Simulation summary

| Compound | System | Theory | Remark | Result |
|---|---|---|---|---|
| intralayer interstitial Co in free-standing monolayer WSe2 (2H phase) | - | r2SCAN+rVV10 | the same atoms are lower as another defect; such values missed their lab check | (0/+1) charge transition level above the VBM -0.09 eV; (0/+1) charge transition level below the CBM 1.79 eV; charge-state transition energy E(+1/0) on the absolute vacuum scale -5.43 eV; (-1/0) charge transition level above the VBM 1.04 eV; (-1/0) charge transition level below the CBM 0.66 eV; charge-state transition energy E(0/-1) on the absolute vacuum scale -4.31 eV |
| the gas-phase dissociative electron attachment e⁻ + PH2(NMe2) → PH(NMe2)⁻ + H | - | B2GP-PLYP-D3(BJ)//ωB97X-D3(BJ) | not checked against measurements | 0 K thermochemical limit for the reaction 2.40 eV |
| protolytic elimination of CH4 from SiH(CH3)3 + N2H4 to form SiH(CH3)2(NHNH2) in the gas phase | - | ωB97M-V//ωB97X-D3(BJ) | - | ΔH of reaction at 298 K -59.4 kJ/mol; ΔG_r at 1 bar and 100 °C -56.3 kJ/mol; ΔG_r at 1 bar and 200 °C -55.2 kJ/mol; ΔG_r at 1 bar and 300 °C -54.1 kJ/mol; ΔG_r at 1 bar and 400 °C -53.0 kJ/mol |
| amorphous Ga2O3 | O atom (neighbours Ga at 1.92 Å (which has 5 O), Ga at 1.94 Å (6 O), Ga at 1.96 Å (5 O); 3.09 Å from the defect) at an O vacancy holding one H (charge +1; as H on metal; the missing O was bonded to 3 Ga; nearest metals Ga at 1.7 Å, Ga at 1.8 Å, Ga at 2.4 Å, Ga at 3.0 Å and Ga at 3.1 Å) | LAK ΔSCF on r2SCAN geometries | not checked against measurements; a learned potential made the glass; includes a lasting rearrangement of the glass; without the cell's charged background, about 0.2 eV higher per unit of positive charge | E_B(O 1s) − ⟨E_B(O 1s, defect-free film)⟩ -1.02 eV |